First-principles data

Q: What does SevenNet-l3i5 (machine-learned potential) give for a (010) slab of orthorhombic NiCuAl (No. 63) (thickness t = 5.9 Å)?
A: The surface energy σ is 1.84 J m-2.

Q: What does GGA-PBEsol give for a (010) slab of monoclinic SrLaCuSe₃ (No. 11) (thickness t = 6.2 Å)?
A: The surface energy σ is 0.78 J m-2.

Task: estimate the r²SCAN result for a (111) slab of cubic Ti₆Ga₂O (No. 225) (thickness t = 9.3 Å).
Answer: surface energy σ 2.36 J m-2

Q: What does WC give for a (112̄0) slab of rhombohedral PtFeO₂ (No. 166) (thickness t = 5.6 Å) (remark: doubtful: it includes the strain energy of another functional's geometry)?
A: The surface energy σ is 1.39 J m-2.

Task: estimate the r2SCAN+D3(BJ) result for a (100) slab of orthorhombic Cs₃AuGe₄ (No. 59) (thickness t = 17.8 Å) (remark: doubtful: it includes the strain energy of another functional's geometry).
Answer: surface energy σ 0.38 J m-2

Task: estimate the GGA-PBEsol result for a (100) slab of tetragonal Fe₂PdNi₂ (No. 127) (thickness t = 13.5 Å).
Answer: surface energy σ 2.22 J m-2

Task: estimate the HSE result for the (10-10) surface of Zn2Al7 (P-31m) (16.9 Å film) (remark: doubtful: it includes the strain energy of another functional's geometry).
Answer: surface energy σ 0.94 J m-2

Q: What does EAM (force field) give for a (001) slab of monoclinic TaW₄Mo (No. 11) (thickness t = 15.5 Å)?
A: The surface energy σ is 2.60 J m-2.